Computed values

| crystal | symmetry | experiment | functional | calculated electronic band gap [eV] |
|---|---|---|---|---|
| Li2ZnGeS4 | Pmn21 | Li2ZnGeS4 (β, monoclinic, Pc): band gap = 3.49 eV | CAM-B3LYP | 6.33 |
| AlNbF8 | #38 | - | DD-r²SCANH | 9.93 |